Within r²SCAN, a Si dangling bond (backed by two Si and one O) with added SH near the interface of SiO2 on Si0.75Ge0.25(001) strained to Si (within Si0.75Ge0.25, 0.8 Å from interface no. 2) (remark: one site in one model; this method missed its lab check) is found to have a S-H bond distance, charge state 0 of 1.342 Å, a harmonic ν(S-H) at charge state 0 of 2671 cm^-1, an anharmonic ν(S-H), q = 0 of 2574 cm^-1, a S-D stretch frequency in the harmonic approximation, charge state 0 of 1918 cm^-1 and an anharmonic S-D stretching frequency, charge state 0 of 1868 cm^-1.